Simulation summary

1. AlRu [#221], chromium on a ruthenium site at an antiphase domain boundary lying on (112), 1/2[11-1] translation, with the structure then moved off ideal parallel to the fault plane: RPBE on r2SCAN geometries (remark: not checked against measurements) segregation energy at the site closest to the fault plane (negative = bound) -0.622 eV
2. ZnSe [#216], substitutional F solute on the Se site at a coherent (111) twin boundary, rotation-type twin, total supercell charge +1: PBEsol on r2SCAN geometries (remark: not checked against measurements) dopant segregation energy at the site closest to the fault plane, taken from the side of the polar fault with the lower dopant energy, negative values meaning segregation is favored -0.022 eV
3. SiC [#186], one Sn atom in place of Si at a (4,4) stacking fault (quadruple Shockley type) on the (0001) plane, 4H, Zhdanov sequence towards the Si face, q = 0: r2SCAN (VASP) (remark: not checked against measurements) stacking-fault segregation energy (site closest to the fault plane, bulk h-site reference, negative if favorable) -0.002 eV
4. Cu substituting for one Co atom at a depth of 0.1 Å in Co/Si-terminated CoSi(100): rev-vdW-DF2 (remark: this method missed its lab check on pure metals) energy of segregation from the corresponding site 4.3 Å deep to this site (negative if favorable) -0.93 eV
5. Si [#227], interstitial K at the (111) extrinsic stacking fault, charge state +1: HSE06 on r2SCAN geometries (VASP) (remark: not checked against measurements) segregation energy E_seg for the most favourable site at or adjacent to the fault (negative for binding) -1.561 eV
6. AlN [#186], B_Al at the (10-10) IDB* inversion domain boundary, charge state 0: PBEsol on r2SCAN geometries (remark: not checked against measurements) segregation energy at the site closest to the fault plane (negative = bound) -0.146 eV
7. Ru [#194], substitutional Co solute on the Ru site at a coherent (10-12) twin boundary: RPBE on r2SCAN geometries (remark: not checked against measurements; this method finds another magnetic state) ΔE_seg (smaller-volume site in the fault plane, negative = segregation favored) -0.417 eV
8. Ge substituting for one Ni atom at a depth of 1.4 Å in Al-terminated NiAl(100): BEEF-vdW on rescaled rev-vdW-DF2 geometries (remark: the same calculation in rev-vdW-DF2 missed its lab check on pure metals; metastable, as the impurity lies over 1 eV lower away from the site; reference state: run without spin, though it may be magnetic) energy of segregation from the corresponding site 4.3 Å deep to this site (negative if favorable) -0.30 eV
9. Sb substituting for one Ni atom at a depth of 1.7 Å in Ni/Si-terminated NiSi(111), cell edges b₀ < a₀ < c₀, Sb sits off the site in the optimized structure: RPBE on rescaled rev-vdW-DF2 geometries (remark: the same calculation in rev-vdW-DF2 missed its lab check on pure metals; a host atom moved far off its site; metastable, as the impurity lies over 1 eV lower away from the site; reference state: metastable, as a structure with a displaced host atom lies over 1 eV lower) energy of segregation from the corresponding site 4.0 Å deep to this site (negative if favorable) -1.31 eV
10. single W-for-Ti substitution 1.1 Å under the mixed Si–Ti termination of Ti5Si3(0001): rev-vdW-DF2 (remark: this method missed its lab check on pure metals; reference state: not fully relaxed) energy of segregation from the corresponding site 3.8 Å deep to this site (negative if favorable) 0.05 eV
11. Cu [#225], Ni replacing Cu at the peak of the γ-surface path for a 1/2[1-10] displacement on (110): DFT-r2SCAN (remark: not checked against measurements) segregation energy at the site closest to the fault plane (negative = bound) 0.089 eV, segregation energy at the lowest-energy site near the fault (negative = bound) -0.001 eV
12. Cl in place of one Ti atom in the top plane of the Si/Ti-terminated C54-TiSi2(131) surface, unit cell with a < b < c, Cl leaves the site during geometry optimization: rev-vdW-DF2 (remark: this method missed its lab check on pure metals; metastable, as the impurity lies lower away from the site; reference state: a host atom moved far off its site; reference state: metastable, as a structure with a displaced host atom lies lower) energy of segregation from the corresponding site 4.6 Å deep to this site (negative if favorable) -4.55 eV
13. InAs [#216], Ge substituting for As at an intrinsic stacking fault (ISF) on (111), charge state -1: PBEsol on rescaled r2SCAN geometries (VASP) (remark: not checked against measurements; uncertain by about 0.005 eV from the potential step across the fault) dopant segregation energy at the site closest to the fault plane, taken from the side of the polar fault with the lower dopant energy, negative values meaning segregation is favored 0.031 eV, minimum segregation energy over sites near the planar fault, for the side of the polar fault on which the defect has the lower energy, negative if bound to the fault 0.010 eV
14. BN [#216], substitutional As solute on the B site at a coherent (111) twin boundary, rotation-type twin, total supercell charge 0: DFT-r2SCAN (remark: not checked against measurements) segregation energy at the site closest to the fault plane (negative = bound) -0.019 eV, segregation energy at the lowest-energy site near the fault (negative = bound) -0.081 eV, Δγ per 1% of sites (dilute random solution estimate) 5.4 mJ/m²
15. Pt [Fm-3m], interstitial B at the coherent twin boundary on (111): RPBE on r2SCAN geometries (remark: not checked against measurements) E_seg at the most favorable fault site, negative for attraction to the fault -0.099 eV
16. S in place of one Ni atom in the top plane of the Ni-terminated δ-Ni2Si(100) surface, axes b < a < c, S relaxes off the site: rev-vdW-DF2 (remark: this method missed its lab check on pure metals; run without spin, though it may be magnetic; metastable, as the impurity lies lower away from the site) energy of segregation from the corresponding site 4.4 Å deep to this site (negative if favorable) -3.59 eV
17. Ag [#225], Se substituting for Ag at an intrinsic stacking fault (ISF) on (111): r2SCAN (VASP) (remark: not checked against measurements) segregation energy at the site closest to the fault plane (negative = bound) -0.060 eV
18. GaAs [F-43m], Sn on Ga's site at the antiphase boundary on (110), after sliding sideways from the ideal structure, charge +1: PBEsol on rescaled r2SCAN geometries (VASP) (remark: not checked against measurements) segregation energy at the site closest to the fault plane (negative = bound) -0.238 eV
19. GaN [#216], Se substituting for N at an intrinsic stacking fault (ISF) on (111), charge state +1: DFT-r2SCAN (remark: not checked against measurements) dopant segregation energy at the site closest to the fault plane, taken from the side of the polar fault with the lower dopant energy, negative values meaning segregation is favored 0.179 eV, minimum segregation energy over sites near the planar fault, for the side of the polar fault on which the defect has the lower energy, negative if bound to the fault -0.037 eV
20. substitutional Ta at a top-layer Si site of the Si-terminated IrSi(011) surface, shortest axis b, longest axis c: rev-vdW-DF2 (remark: this method missed its lab check on pure metals; reference state: a whole plane shifted sideways, so it may depend on the slab's size) energy of segregation from the corresponding site 4.5 Å deep to this site (negative if favorable) 0.48 eV
21. Ir [Fm-3m], Te on Ir's site at the intrinsic stacking fault on (111): RPBE on r2SCAN geometries (remark: not checked against measurements) segregation energy at the site closest to the fault plane (negative = bound) -0.308 eV
22. InP [#216], zirconium on an indium site at an antiphase domain boundary lying on (110), after a lateral shift from the ideal structure, charge state +1: PBEsol on r2SCAN geometries (remark: not checked against measurements; the reference site may not be converged) segregation energy at the site closest to the fault plane (negative = bound) 0.843 eV, segregation energy at the lowest-energy site near the fault (negative = bound) -0.031 eV
23. Rh [#225], Ta replacing Rh at the peak of the γ-surface path for a 1/6[11-2] displacement on (111): DFT-r2SCAN (remark: not checked against measurements) segregation energy at the site closest to the fault plane (negative = bound) 0.008 eV, segregation energy at the lowest-energy site near the fault (negative = bound) -0.152 eV, Δγ per 1% of sites (dilute random solution estimate) -6.6 mJ/m²
24. W [#229], substitutional Ni solute on the W site at a coherent (112) twin boundary: RPBE on r2SCAN geometries (remark: not checked against measurements) segregation energy at the site closest to the fault plane (negative = bound) -0.116 eV, segregation energy at the lowest-energy site near the fault (negative = bound) -0.564 eV
25. Mo [Im-3m], P on Mo's site at the top of the slip by 1/2[1-11] on (110): PBEsol on r2SCAN geometries (remark: not checked against measurements; the reference site may not be converged) segregation energy at the site closest to the fault plane (negative = bound) -0.922 eV
26. ZnO [#186], Cu_Zn at the (10-10) IDB* inversion domain boundary, charge state -1: DFT-r2SCAN (remark: not checked against measurements; the charge may not stay on the guest) segregation energy at the site closest to the fault plane (negative = bound) -0.155 eV
27. Al [Fm-3m], Se on Al's site at the top of the slip by 1/6[11-2] on (111): RPBE on r2SCAN geometries (remark: not checked against measurements) segregation energy at the site closest to the fault plane (negative = bound) -0.192 eV
28. Ge [#227], K in an interstitial site at the coherent twin boundary with (111) twin plane, charge state +1: r2SCAN (VASP) (remark: not checked against measurements) E_seg at the most favorable fault site, negative for attraction to the fault -1.285 eV
29. BAs [#216], Na in an interstitial site at the coherent twin boundary with (111) twin plane, rotation-type twin, total supercell charge +1: HSE06 on r2SCAN geometries (remark: not checked against measurements) minimum segregation energy over sites in the planar fault, for the side of the polar fault on which the defect has the lower energy, negative if bound to the fault -0.679 eV
30. AlP [#216], N substituting for P at an intrinsic stacking fault (ISF) on (111), charge state 0: r2SCAN (VASP) (remark: not checked against measurements) segregation energy at the site closest to the fault plane (negative = bound) 0.002 eV, segregation energy at the lowest-energy site near the fault (negative = bound) -0.011 eV, change in the fault energy per 1% of sites (of the P sites, estimated for a dilute random solution) -0.9 mJ/m²
31. Nb [#229], substitutional Y solute on the Nb site at a coherent (112) twin boundary, after in-plane rigid-body translation from the ideal configuration: PBEsol on r2SCAN geometries (remark: not checked against measurements; the reference site may not be converged) segregation energy at the site closest to the fault plane (negative = bound) -0.218 eV